Simulation summary

[DFT-r2SCAN] quartz (silica) (P3_221), fluorine-for-oxygen substitution next to a carbon-for-silicon substitution (FO–CSi), charge 0, C1 symmetry, local vibrational mode: the highest of 4, mainly a stretch of O-C (remark: its lab check passed, but had no case like this): ν_harm = 1305 cm^-1, harmonic wavenumber ν̃ with the defect's carbon-12 atom replaced by carbon-13 = 1290 cm^-1, harmonic frequency ω with an O atom 1.35 Å away from the defect's C labeled as ¹⁸O instead of ¹⁶O = 1273 cm^-1
[ωB97X-D3(BJ)] gaseous InBr3(thf)⁺, doublet, cation of: tribromo(tetrahydrofuran)indium: ZPE = 3.325 eV
[ωB97M-V//ωB97X-D3(BJ)] gaseous TiMeCl, name: chloro(methyl)titanium (remark: a ground state's spin is unsure): change in anion energy upon geometry optimization from the neutral structure = -0.10 eV
[r2SCAN+rVV10] otherwise clean silicon (001)-(2×1) surface whose top atomic layer is germanium, reaction PHC(CH3)3* → PC(CH3)3* + H* (decomposition of an adsorbed fragment; the group's H moves to a surface Ge atom that is three or more bonds from its site, and its P atom bonds to a surface Ge atom that is two bonds from its site) at the two atoms of one dimer (Ge-PHC(CH3)3 and Ge-H), slab model with a 2.36 nm² lateral cell (remark: this method missed its lab check on barriers): forward reaction barrier, Ea,fwd = 1.31 eV, reverse barrier = 1.13 eV
[rev-vdW-DF2] the reaction Rh(CH3)Cl2* → RhCl2* + CH3* on Rh(111): Rh-C bond length in the transition state (breaking bond) = 2.17 Å, rigid-slab imaginary frequency at the first-order saddle point, given as a positive number = 41 cm^-1, q_Bader(ads) at the TS = -0.54 e, zero-point energy correction to the forward activation energy = -0.05 eV
[DFT-PBEsol] polar orthorhombic (Pca21) HfO2 with Ba on 9.38% of the cation sites and compensating vacancies on 4.69% of the O sites, fully relaxed, one Hf29Ba3O61 special quasirandom structure (SQS), single-domain, x_1 along the long axis and x_3 along P, with P referenced to fluorite (remark: not checked against measurements; a more distorted form of the stress-free polar phase is lower): elastic constant C11 = 303 GPa, elastic constant C22 = 298 GPa, elastic constant C33 = 295 GPa, elastic constant C23 = 98 GPa, elastic constant C13 = 94 GPa, elastic constant C12 = 116 GPa
[CCSD(T)//PBE0-D3(BJ)] gas-phase reaction AuMe3(PMe3) → AuMe2(PMe3) + Me (remark: not checked against measurements): DH_298 (bond dissociation enthalpy) = 243.8 kJ mol⁻¹
[r2SCAN-D4//ωB97X-D3(BJ)] the gas-phase dissociative electron attachment e⁻ + ZrOF → ZrO⁻ + F (remark: not checked against measurements): reaction threshold energy from thermochemistry at 0 K = 5.33 eV
[PBE0-D3(BJ) on r2SCAN+rVV10 geometries] BPSG (Si28B6P4O75 model, Si:B:P = 14:3:2), reaction Si-O + H2 → Si-H + H-O of one molecule with one Si-O bond, arithmetic mean across 3 typical bonds (remark: the same calculation in r2SCAN+rVV10 missed its lab check on reaction energies; the glass is a bond-switching model): net reaction energy E_rxn (reference: molecule in vacuum and empty glass matrix, negative values favorable) = 1.26 eV
[HISS] interstitial O in amorphous In-Ga oxide (In:Ga = 1:2), at a site where it rests at charge 0 as a peroxide ion, with O bonded to Ga at 1.95 Å, In at 2.20 Å, and O bonded to Ga at 2.02 Å, In at 2.17 Å, Fermi level at the conduction band minimum, against ½O2 (remark: a learned potential made the glass; not checked against measurements, and a related check on crystals missed; one site in one model): E^f (q = 0) = 0.29 eV, E^f (q = -2) = -2.75 eV
[DD-RSH-CAM] sinoite (disilicon dinitride oxide), chromium-for-silicon substitution (CrSi) (remark: this method missed its lab check on levels): ZPL energy for electron capture by the 0 charge state = 4.60 eV, lattice relaxation energy for electron capture by the 0 charge state = 1.36 eV, average vibrational quantum for electron capture by a centre of charge 0 = 112 meV, lower bound on the Huang–Rhys factor S for electron capture in charge state 0 = 12.1, classical electron capture barrier ΔEb (initial charge 0) = 1.94 eV, vertical emission energy for radiative electron capture by the 0 state = 3.24 eV
[PBEsol + non-self-consistent spin-orbit coupling on rescaled r2SCAN geometries] tetragonal tantalum phosphide (I4_1md), freestanding 1.14 nm thick membrane with (001) surface orientation, made, 8 atomic layers thick, inequivalent surfaces, Ta termination on top (remark: functionals differ widely on its moments): density of states at the Fermi level = 0.679 states/(eV atom)
[scalar-relativistic r2SCAN] an isolated pair of neutral Co and Pb atoms, lowest electronic state found: HOMO energy at 0.35 Å = -3.68 eV, HOMO energy at 0.4 Å = -3.47 eV, HOMO energy at 0.45 Å = -3.60 eV, HOMO energy at 0.5 Å = -3.41 eV, HOMO energy at 0.6 Å = -3.82 eV, HOMO energy at 0.7 Å = -4.79 eV
[DFT (LDA)] r-TiO2 (rutile phase), I-4 film, (001) orientation, in-plane lattice interpolated 50% from unstrained toward WO2 (remark: not checked against measurements): strain energy referenced to the fully relaxed, stress-free cell = 74.5 meV per formula unit, in-plane stress (σxx + σyy)/2 (tensile positive) = 10.0 GPa, biaxial strain (positive = tensile) = 3.38 %
[RPBE//rev-vdW-DF2] the reaction SiHF3* → SiHF2* + F* on Ir(111) (remark: it probably has a faster way to split; the reactant is unbound in this method, so this means little): barrier height from the adsorbed reactant to the transition state = 1.37 eV
[ωB97M-V//ωB97X-D3(BJ)] product complex of the gas-phase protolysis Ti(N(CH3)2)4 + N2H4 → Ti(N(CH3)2)3(NH2NH) + HN(CH3)2, singlet state (remark: not checked against measurements): H_rel (298 K, separated reactants as zero) = -45.1 kJ mol⁻¹
[ωB97M-V/C-PCM//B3LYP-D4] oxidative attack of peracetic acid on the Si–Ge bond of SiH2(GeH3)–GeH3 (a cluster mimicking SiGe) in aqueous medium, 3 additional explicit water molecules, 1 M etchant, single-step oxidation (remark: this method missed its lab check; the change with temperature is unreliable; ωB97M-V's barriers for Ge and SiGe are far above those from measured etch rates): common logarithm of the transition-state theory (TST) rate per bond per second in 1 molar etchant at 80 °C = -8.7
[r2SCAN with semicore states] amorphous form of In2O3, O atom (bonded to 4 In at 2.18 to 2.31 Å), non-defective cell, melt-quench realization 3 (remark: such values missed their lab check; a learned potential made the glass): C_Q(¹⁷O) = -1.87 MHz
[rev-vdW-DF2] substitutional N on the S site in freestanding 1T-ZrS2 monolayer (remark: depends on the cell's size; not checked against measurements): E_form (neutral) relative to the isolated N2 molecule and α-S = 1.43 eV
[r2SCAN+rVV10//rev-vdW-DF2] CH3C(C)CHC(CH3)CH2O + O → CH3C(C)CHC(CH3)CHO + OH reaction with all species adsorbed on Ru(10-11) (remark: the same calculation in rev-vdW-DF2 missed its lab check): reaction barrier referenced to the separately adsorbed reactants = 1.65 eV
[r2SCAN on HSE06 geometries] β-silicon nitride, hydrogen in an interstitial position next to a germanium-for-silicon substitution (H(i)–Ge(Si)), charge 0, spin 1/2, about Cs symmetry, nucleus: N with 2 Si at 1.72 Å and 1 Ge at 1.85 Å, 1.85 Å from the atom with the most spin (remark: this charge is never the stable one): ¹⁴N quadrupole coupling constant e²qQ/h = -1.92 MHz, net unpaired spin inside the atomic Voronoi polyhedron = 0.143 electrons
[DFT-HSE06] monoclinic hafnium oxide (P2_1/c), arsenic-for-oxygen substitution (AsO), most stable configuration of each charge state (remark: not checked against measurements): thermodynamic transition level ε(+1/-1) relative to the valence band maximum at a hydrostatic volumetric strain of -1.5% = 3.544 eV, thermodynamic transition level ε(+1/-1) relative to the valence band maximum at a hydrostatic volumetric strain of +1.5% = 3.575 eV, thermodynamic transition level ε(+1/-1) relative to the valence band maximum under -2% biaxial strain in the (001) plane = 3.676 eV, thermodynamic transition level ε(+1/-1) relative to the valence band maximum under +2% biaxial strain in the (001) plane = 3.473 eV, thermodynamic transition level ε(+1/-1) relative to the valence band maximum, uniaxial stress along [100] giving -1% strain = 3.559 eV, thermodynamic transition level ε(+1/-1) relative to the valence band maximum, uniaxial stress along [100] giving +1% strain = 3.550 eV
[DFT-r2SCAN] polar orthorhombic (Pca21) Hf0.5Zr0.5O2 with Sn on 12.5% of the cation sites, stress-free, one quasi-random Hf14Zr14Sn4O64 cell, uniform polarization reversal with oxygen crossing the cation planes, through Pbcm (remark: not checked against measurements): ferroelectric switching energy barrier = 162.4 meV per formula unit, energy of the switched state referenced to the as-built state, dopants staying on the same sites = 1.1 meV per formula unit, c-axis spontaneous polarization, half the polarization change on switching = 74.3 μC cm⁻²
[transition-state theory on optB88-vdW//r2SCAN+rVV10] amorphous Al2O3 at 7.2 OH per nm² with surface O-WF5* formed via O-H* + WF6 → O-WF5* + HF, H2 adsorbed, 1.11 nm² periodic slab, gas held at 10 Pa (remark: not checked against measurements; one patch of a glass that a learned potential made; the precursor's own reaction is doubtful; the slab has a lower form): lg θeq for molecular adsorption at 250 °C, with no reactions considered = -8.0
[r2SCAN+rVV10 with HSE06 band edges + a hydrogenic model with r2SCAN's band mass] rhombohedral antimony telluride, copper in an interstitial position (Cu(i)), under the most favourable growth conditions for the dopant, Δμ_Cu = 0 eV relative to the elemental phase (remark: an unsure finite-size correction; a lower state may be missing; not checked against measurements): formation energy in the 0 charge state with the Fermi level at the valence band maximum = 0.93 eV
[ωB97X-D3(BJ)] gaseous PCl2(SMe)⁺, doublet, cation of: dichloro(methanethiolato)phosphine: ZPE = 1.197 eV, harmonic wavenumber of the lowest-frequency vibration = 69 cm^-1, largest harmonic wavenumber = 3212 cm^-1
[PBEsol on r2SCAN+rVV10 geometries] slab model of the monoclinic Hf0.5Zr0.5O2 (-111) surface (P21/c, free-standing, 5 cation layers), alternating planes of hafnium and zirconium, subjected to a biaxial strain of -1.5%, pristine surfaces (remark: not checked against measurements): surface energy per unit area (mean of both faces, relative to the equally strained crystal) = 1.07 J m⁻², total energy referenced to the zero-strain bulk monoclinic phase (space group P21/c) = 303.2 meV per cation, E_bulk(parent crystal, same strain) − E_bulk(monoclinic P21/c, unstrained) = 17.8 meV per cation, magnitude of the vacuum-level step across the film = 0.03 eV
[PBE0-D3(BJ)//ωB97X-D3(BJ)] the gas-phase reaction Ti(N(CH3)2)4 + Si(NH2)4 → Ti(NHSi(NH2)3)(N(CH3)2)3 + HN(CH3)2, second reactant: a molecular model of an amino group; surface modeled: silicon nitride (remark: not checked against measurements; another of the model's groups binds in the highest saddle, which may lie too low): ΔH‡ (298 K, singlet path, vs. separated reactants) = 29.6 kJ mol⁻¹
[r2SCAN+rVV10] (100) germanium with a 2×1 dimer reconstruction and every dimer atom singly Br-terminated, etch step (*Ge)2(*GeBr)GeBr + Br2(g) → (*Ge)2GeBr2 + *GeBr2 (Br2 breaking the Ge-Ge dimer bond), simulation box with 1.28 nm² in-plane area (remark: not checked against measurements): pre-reaction adsorption energy (negative = favorable) = -0.26 eV, ΔE (separated reactants → product) = -0.50 eV
[rev-vdW-DF2] the reaction H2O* + O* → 2 OH* on Al/Ir-terminated IrAl(110): O-H bond length in the transition state (breaking bond) = 1.09 Å, transition-state H–O distance for the bond being formed = 1.41 Å, rigid-slab imaginary frequency at the first-order saddle point, given as a positive number = 114 cm^-1, q_Bader(ads) at the TS = -1.38 e, zero-point energy correction to the forward activation energy = -0.05 eV
[r2SCAN-D4//PBE0-D3(BJ)] the gas-phase reaction Hf(CF3)Cl3 → HfCl3 + CF3 (remark: not checked against measurements): DH_298 (bond dissociation enthalpy) = 279.9 kJ mol⁻¹
[r2SCAN+rVV10] wurtzite Ga0.75Sc0.25N with La on 12.5% of the cation sites, stress-free, one quasi-random Ga30Sc12La6N48 cell (remark: this method missed its lab check): ε∞ (E ⊥ c) = 6.21, ion-clamped dielectric constant parallel to c = 6.36